r²SCAN+rVV10 predicts that a magnesium(0001) coating on hafnium nitride (110) has an interfacial cleavage energy of 2.23 J m⁻², an adhesion energy Wad (capped at twice the metal's surface energy) of 1.33 J m⁻², a contact angle of 0 degrees and an interlayer distance at the interface of 2.38 Å.
r²SCAN+rVV10 gives tetragonal silver gallium selenide (103)/tetragonal silver aluminum selenide (103), coincidence cell 4 an interfacial separation energy per unit area of 1.35 J m⁻², a closest approach of atoms across the junction of 2.39 Å and an interface dipole energy of -0.59 eV.